Relaxed structures from a DFT study of CH3CCHCCH adsorbed on Al-terminated Ni2Al3(10-11)

They can include metastable forms and reference structures, such as a clean host or a free molecule. Learned potentials proposed many of the starting structures, and made any amorphous part.

A slab (Al60C5H5Ni30), relaxed in rev-vdW-DF2 with the first 50 atoms held:
100
Lattice="11.7163 0 0 -5.5533 10.3166 0 0 0 25" pbc="T T F"
Al 5.361 1.13 6
Al 1.908 3.193 6
Al -1.546 5.256 6
Al 6.716 7.32 6
Al 3.262 9.383 6
Al 2.685 0.572 6.107
Al 8.154 1.882 6.054
Al -0.769 2.635 6.107
Al 4.7 3.946 6.054
Al 7.493 4.698 6.107
Al 1.246 6.009 6.054
Al 4.039 6.762 6.107
Al -2.208 8.072 6.054
Al 0.585 8.825 6.107
Al 6.055 10.136 6.054
Ni 9.837 0.777 7.418
Ni 6.383 2.841 7.418
Ni 2.929 4.904 7.418
Ni -0.524 6.967 7.418
Ni -3.978 9.031 7.418
Ni 7.162 0.221 7.528
Ni 3.708 2.284 7.528
Ni 0.254 4.348 7.528
Ni -3.2 6.411 7.528
Ni 5.063 8.474 7.528
Al 2.598 0.427 8.839
Al -0.856 2.49 8.839
Al 7.407 4.553 8.839
Al 3.953 6.617 8.839
Al 0.499 8.68 8.839
Al 5.391 1.179 8.892
Al 8.184 1.932 8.946
Al 1.937 3.243 8.892
Al 4.73 3.995 8.946
Al -1.517 5.306 8.892
Al 1.276 6.059 8.946
Al 6.746 7.369 8.892
Al -2.178 8.122 8.946
Al 3.292 9.433 8.892
Al 6.085 10.185 8.946
Ni 7.074 0.074 10.257
Ni 3.62 2.138 10.257
Ni 0.166 4.201 10.257
Ni -3.287 6.264 10.257
Ni 4.975 8.328 10.257
Ni 0.945 1.582 10.366
Ni 9.207 3.645 10.366
Ni 5.753 5.708 10.366
Ni 2.299 7.771 10.366
Ni -1.155 9.835 10.366
Al 6.008 10.063 11.65
Al 5.445 1.227 11.717
Al 8.124 1.776 11.701
Al -0.833 2.494 11.713
Al 4.657 3.858 11.66
Al 7.434 4.584 11.728
Al 1.192 5.943 11.655
Al 3.95 6.63 11.702
Al 6.745 7.428 11.742
Al -2.301 7.95 11.682
Al 0.514 8.689 11.688
Al 2.599 0.497 11.754
Al 1.95 3.302 11.771
Al -1.482 5.334 11.771
Al 3.321 9.463 11.827
Ni -1.29 9.67 12.974
Ni 6.468 2.912 13.247
Ni 9.12 3.479 13.215
Ni 5.661 5.558 13.165
Ni -3.937 9.095 13.22
Ni 9.907 0.888 13.271
Ni 0.865 1.368 13.286
Ni 2.997 4.998 13.29
Ni -0.519 7.05 13.27
Ni 2.173 7.611 13.268
Al 5.2 1.191 14.318
Al -0.656 2.791 14.441
Al 2.09 3.051 14.446
Al 1.017 5.634 14.392
Al 4.14 6.911 14.434
Al 6.868 7.258 14.414
Al 0.486 8.853 14.4
Al 5.862 9.807 14.405
Al 4.654 3.793 14.482
Al 7.466 4.677 14.533
Al -1.688 5.353 14.478
Al 8.08 1.756 14.629
Al 3.195 9.443 14.583
Al 2.724 0.366 14.717
Al -2.221 8.102 14.691
C 6.03 0.076 15.762
C 7.507 0.253 15.883
C -1.925 9.522 16.241
C -0.483 9.701 16.533
H 7.955 0.128 16.89
H -3.781 8.948 17.259
C -2.743 9.231 17.503
H -0.15 9.25 17.489
H -2.311 8.401 18.093
H -2.793 10.11 18.169

A slab (Al60C5H5Ni30), relaxed in rev-vdW-DF2 with the first 50 atoms held:
100
Lattice="11.7163 0 0 -5.5533 10.3166 0 0 0 25" pbc="T T F"
Al 5.361 1.13 6
Al 1.908 3.193 6
Al -1.546 5.256 6
Al 6.716 7.32 6
Al 3.262 9.383 6
Al 2.685 0.572 6.107
Al 8.154 1.882 6.054
Al -0.769 2.635 6.107
Al 4.7 3.946 6.054
Al 7.493 4.698 6.107
Al 1.246 6.009 6.054
Al 4.039 6.762 6.107
Al -2.208 8.072 6.054
Al 0.585 8.825 6.107
Al 6.055 10.136 6.054
Ni 9.837 0.777 7.418
Ni 6.383 2.841 7.418
Ni 2.929 4.904 7.418
Ni -0.524 6.967 7.418
Ni -3.978 9.031 7.418
Ni 7.162 0.221 7.528
Ni 3.708 2.284 7.528
Ni 0.254 4.348 7.528
Ni -3.2 6.411 7.528
Ni 5.063 8.474 7.528
Al 2.598 0.427 8.839
Al -0.856 2.49 8.839
Al 7.407 4.553 8.839
Al 3.953 6.617 8.839
Al 0.499 8.68 8.839
Al 5.391 1.179 8.892
Al 8.184 1.932 8.946
Al 1.937 3.243 8.892
Al 4.73 3.995 8.946
Al -1.517 5.306 8.892
Al 1.276 6.059 8.946
Al 6.746 7.369 8.892
Al -2.178 8.122 8.946
Al 3.292 9.433 8.892
Al 6.085 10.185 8.946
Ni 7.074 0.074 10.257
Ni 3.62 2.138 10.257
Ni 0.166 4.201 10.257
Ni -3.287 6.264 10.257
Ni 4.975 8.328 10.257
Ni 0.945 1.582 10.366
Ni 9.207 3.645 10.366
Ni 5.753 5.708 10.366
Ni 2.299 7.771 10.366
Ni -1.155 9.835 10.366
Al 4.654 3.873 11.65
Al 2.596 0.441 11.702
Al 5.39 1.238 11.742
Al 8.061 1.76 11.682
Al -0.841 2.499 11.688
Al -1.463 5.353 11.717
Al 1.217 5.903 11.701
Al 3.976 6.621 11.713
Al -2.251 7.985 11.66
Al 0.526 8.71 11.728
Al 6 10.07 11.656
Al 1.966 3.273 11.827
Al 7.408 4.624 11.754
Al 6.759 7.429 11.77
Al 3.326 9.46 11.771
Ni 9.072 3.48 12.974
Ni 6.426 2.905 13.22
Ni -0.44 7.039 13.247
Ni 2.212 7.606 13.215
Ni -1.247 9.685 13.165
Ni 9.843 0.86 13.27
Ni 0.819 1.421 13.268
Ni 3 5.015 13.271
Ni 5.674 5.495 13.285
Ni -3.911 9.125 13.29
Al -1.707 5.317 14.317
Al 2.785 0.721 14.434
Al 5.513 1.068 14.414
Al -0.869 2.663 14.399
Al 4.508 3.618 14.406
Al 4.153 6.918 14.441
Al 6.898 7.178 14.446
Al 5.825 9.761 14.392
Al -2.253 7.92 14.482
Al 0.558 8.804 14.533
Al 3.12 9.48 14.478
Al 1.841 3.252 14.583
Al 1.172 5.882 14.628
Al 8.141 1.914 14.692
Al 7.533 4.494 14.716
C -0.876 4.203 15.762
C 0.6 4.379 15.883
C 8.437 3.335 16.241
C -1.838 3.513 16.533
H 1.048 4.255 16.889
H 6.58 2.765 17.26
C 7.618 3.049 17.503
H -1.506 3.062 17.49
H 8.049 2.221 18.097
H 7.568 3.931 18.166

A slab (Al60C5H5Ni30), relaxed in rev-vdW-DF2 with the first 50 atoms held:
100
Lattice="11.7163 0 0 -5.5533 10.3166 0 0 0 25" pbc="T T F"
Al 5.361 1.13 6
Al 1.908 3.193 6
Al -1.546 5.256 6
Al 6.716 7.32 6
Al 3.262 9.383 6
Al 2.685 0.572 6.107
Al 8.154 1.882 6.054
Al -0.769 2.635 6.107
Al 4.7 3.946 6.054
Al 7.493 4.698 6.107
Al 1.246 6.009 6.054
Al 4.039 6.762 6.107
Al -2.208 8.072 6.054
Al 0.585 8.825 6.107
Al 6.055 10.136 6.054
Ni 9.837 0.777 7.418
Ni 6.383 2.841 7.418
Ni 2.929 4.904 7.418
Ni -0.524 6.967 7.418
Ni -3.978 9.031 7.418
Ni 7.162 0.221 7.528
Ni 3.708 2.284 7.528
Ni 0.254 4.348 7.528
Ni -3.2 6.411 7.528
Ni 5.063 8.474 7.528
Al 2.598 0.427 8.839
Al -0.856 2.49 8.839
Al 7.407 4.553 8.839
Al 3.953 6.617 8.839
Al 0.499 8.68 8.839
Al 5.391 1.179 8.892
Al 8.184 1.932 8.946
Al 1.937 3.243 8.892
Al 4.73 3.995 8.946
Al -1.517 5.306 8.892
Al 1.276 6.059 8.946
Al 6.746 7.369 8.892
Al -2.178 8.122 8.946
Al 3.292 9.433 8.892
Al 6.085 10.185 8.946
Ni 7.074 0.074 10.257
Ni 3.62 2.138 10.257
Ni 0.166 4.201 10.257
Ni -3.287 6.264 10.257
Ni 4.975 8.328 10.257
Ni 0.945 1.582 10.366
Ni 9.207 3.645 10.366
Ni 5.753 5.708 10.366
Ni 2.299 7.771 10.366
Ni -1.155 9.835 10.366
Al 1.207 5.93 11.646
Al 6.017 10.057 11.647
Al 2.594 0.434 11.676
Al 5.409 1.25 11.71
Al 8.098 1.803 11.661
Al -0.852 2.504 11.701
Al 4.617 3.87 11.695
Al 7.422 4.588 11.737
Al -1.464 5.331 11.746
Al 3.952 6.642 11.712
Al -2.27 7.926 11.689
Al 0.551 8.697 11.726
Al 6.753 7.412 11.769
Al 3.333 9.474 11.774
Al 1.952 3.273 11.859
Ni -1.227 9.646 12.969
Ni 0.841 1.424 13.232
Ni 9.099 3.482 13.199
Ni 5.654 5.546 13.207
Ni -0.489 7.05 13.226
Ni 9.897 0.884 13.283
Ni 6.386 2.927 13.26
Ni 2.986 5.026 13.265
Ni 2.172 7.604 13.26
Ni -3.898 9.046 13.276
Al 2.681 0.503 14.345
Al 5.378 1.047 14.345
Al -0.697 2.806 14.439
Al -1.72 5.407 14.411
Al 1.041 5.703 14.397
Al 4.136 6.911 14.444
Al 5.861 9.763 14.378
Al 7.994 1.686 14.462
Al 6.917 7.21 14.47
Al 3.138 9.437 14.462
Al 4.601 3.822 14.593
Al 7.464 4.632 14.554
Al 0.472 8.812 14.627
Al 1.958 3.206 14.682
Al -2.093 8.164 14.77
C 3.835 1.209 15.768
C 3.545 2.665 15.925
C -0.918 9.097 16.245
C 4.432 0.212 16.567
H 3.542 3.084 16.95
H -0.316 7.229 17.226
C -0.558 8.273 17.487
H 4.797 0.512 17.57
H 0.317 8.687 18.021
H -1.392 8.237 18.21

A slab (Al60C5H5Ni30), relaxed in rev-vdW-DF2 with the first 50 atoms held:
100
Lattice="11.7163 0 0 -5.5533 10.3166 0 0 0 25" pbc="T T F"
Al 5.361 1.13 6
Al 1.908 3.193 6
Al -1.546 5.256 6
Al 6.716 7.32 6
Al 3.262 9.383 6
Al 2.685 0.572 6.107
Al 8.154 1.882 6.054
Al -0.769 2.635 6.107
Al 4.7 3.946 6.054
Al 7.493 4.698 6.107
Al 1.246 6.009 6.054
Al 4.039 6.762 6.107
Al -2.208 8.072 6.054
Al 0.585 8.825 6.107
Al 6.055 10.136 6.054
Ni 9.837 0.777 7.418
Ni 6.383 2.841 7.418
Ni 2.929 4.904 7.418
Ni -0.524 6.967 7.418
Ni -3.978 9.031 7.418
Ni 7.162 0.221 7.528
Ni 3.708 2.284 7.528
Ni 0.254 4.348 7.528
Ni -3.2 6.411 7.528
Ni 5.063 8.474 7.528
Al 2.598 0.427 8.839
Al -0.856 2.49 8.839
Al 7.407 4.553 8.839
Al 3.953 6.617 8.839
Al 0.499 8.68 8.839
Al 5.391 1.179 8.892
Al 8.184 1.932 8.946
Al 1.937 3.243 8.892
Al 4.73 3.995 8.946
Al -1.517 5.306 8.892
Al 1.276 6.059 8.946
Al 6.746 7.369 8.892
Al -2.178 8.122 8.946
Al 3.292 9.433 8.892
Al 6.085 10.185 8.946
Ni 7.074 0.074 10.257
Ni 3.62 2.138 10.257
Ni 0.166 4.201 10.257
Ni -3.287 6.264 10.257
Ni 4.975 8.328 10.257
Ni 0.945 1.582 10.366
Ni 9.207 3.645 10.366
Ni 5.753 5.708 10.366
Ni 2.299 7.771 10.366
Ni -1.155 9.835 10.366
Al 8.117 1.793 11.621
Al 1.175 5.938 11.645
Al 6 10.062 11.613
Al 2.633 0.513 11.744
Al 5.444 1.223 11.724
Al -0.838 2.498 11.702
Al 4.653 3.864 11.668
Al 3.963 6.636 11.718
Al -2.272 7.973 11.667
Al 0.502 8.676 11.702
Al 1.948 3.301 11.762
Al 7.452 4.615 11.771
Al -1.502 5.328 11.842
Al 6.762 7.417 11.755
Al 3.309 9.462 11.773
Ni -3.939 9.148 13.08
Ni -1.263 9.704 13.115
Ni 9.881 0.846 13.245
Ni 0.848 1.391 13.223
Ni 6.414 2.908 13.243
Ni 9.095 3.426 13.168
Ni 5.694 5.55 13.227
Ni 2.186 7.566 13.213
Ni 2.969 4.981 13.268
Ni -0.501 7.052 13.323
Al 5.178 1.193 14.385
Al 7.936 1.536 14.376
Al -0.706 2.732 14.427
Al 2.02 3.06 14.45
Al 1.032 5.663 14.413
Al 0.629 8.961 14.417
Al 5.913 9.86 14.373
Al 4.595 3.799 14.495
Al 4.091 6.798 14.482
Al 6.765 7.378 14.461
Al -2.231 8.089 14.548
Al 3.285 9.332 14.481
Al 7.445 4.541 14.621
Al -1.633 5.246 14.612
Al 2.543 0.313 14.746
C -3.526 7.046 15.789
C 8.519 5.593 15.923
C -2.689 9.425 16.394
C -2.929 8.054 16.646
H 8.726 5.215 16.941
H 4.421 0.467 17.112
C -1.962 10.164 17.5
H -2.447 7.653 17.558
H 2.911 0.548 18.015
H -1.545 9.48 18.26

A slab (Al60C5H5Ni30), relaxed in rev-vdW-DF2 with the first 50 atoms held:
100
Lattice="11.7163 0 0 -5.5533 10.3166 0 0 0 25" pbc="T T F"
Al 5.361 1.13 6
Al 1.908 3.193 6
Al -1.546 5.256 6
Al 6.716 7.32 6
Al 3.262 9.383 6
Al 2.685 0.572 6.107
Al 8.154 1.882 6.054
Al -0.769 2.635 6.107
Al 4.7 3.946 6.054
Al 7.493 4.698 6.107
Al 1.246 6.009 6.054
Al 4.039 6.762 6.107
Al -2.208 8.072 6.054
Al 0.585 8.825 6.107
Al 6.055 10.136 6.054
Ni 9.837 0.777 7.418
Ni 6.383 2.841 7.418
Ni 2.929 4.904 7.418
Ni -0.524 6.967 7.418
Ni -3.978 9.031 7.418
Ni 7.162 0.221 7.528
Ni 3.708 2.284 7.528
Ni 0.254 4.348 7.528
Ni -3.2 6.411 7.528
Ni 5.063 8.474 7.528
Al 2.598 0.427 8.839
Al -0.856 2.49 8.839
Al 7.407 4.553 8.839
Al 3.953 6.617 8.839
Al 0.499 8.68 8.839
Al 5.391 1.179 8.892
Al 8.184 1.932 8.946
Al 1.937 3.243 8.892
Al 4.73 3.995 8.946
Al -1.517 5.306 8.892
Al 1.276 6.059 8.946
Al 6.746 7.369 8.892
Al -2.178 8.122 8.946
Al 3.292 9.433 8.892
Al 6.085 10.185 8.946
Ni 7.074 0.074 10.257
Ni 3.62 2.138 10.257
Ni 0.166 4.201 10.257
Ni -3.287 6.264 10.257
Ni 4.975 8.328 10.257
Ni 0.945 1.582 10.366
Ni 9.207 3.645 10.366
Ni 5.753 5.708 10.366
Ni 2.299 7.771 10.366
Ni -1.155 9.835 10.366
Al 8.107 1.82 11.65
Al 4.621 3.839 11.599
Al 1.204 5.94 11.647
Al 2.611 0.441 11.729
Al -0.856 2.522 11.71
Al 7.436 4.584 11.723
Al 6.791 7.42 11.702
Al -2.242 7.968 11.683
Al 0.528 8.681 11.71
Al 6.008 10.051 11.663
Al 5.415 1.207 11.768
Al 1.945 3.284 11.761
Al -1.491 5.338 11.834
Al 3.965 6.689 11.756
Al 3.305 9.493 11.773
Ni 5.604 5.499 12.97
Ni 0.832 1.427 13.182
Ni 6.421 2.888 13.241
Ni 2.947 4.975 13.249
Ni -0.463 7.073 13.235
Ni -1.239 9.653 13.203
Ni 9.905 0.889 13.257
Ni 9.044 3.52 13.319
Ni 2.274 7.542 13.33
Ni -3.896 9.084 13.31
Al 6.588 7.345 14.298
Al 7.967 1.533 14.405
Al 4.552 3.701 14.367
Al 1.027 5.71 14.413
Al 0.696 8.912 14.445
Al 2.702 0.612 14.502
Al 5.322 1.119 14.482
Al -0.73 2.758 14.462
Al 1.921 3.16 14.464
Al 7.304 4.726 14.504
Al 3.408 9.294 14.465
Al 5.974 9.974 14.492
Al -1.615 5.315 14.633
Al -2.263 7.929 14.617
Al 4.144 6.521 14.711
C 6.965 6.115 15.941
C 5.621 6.686 16.079
C -2.27 6.529 16.211
C 8.101 6.554 16.674
H -0.217 6.994 16.842
H 5.503 7.392 16.92
C -1.201 6.757 17.281
H 7.921 7.017 17.664
H -1.065 5.859 17.908
H -1.471 7.591 17.953
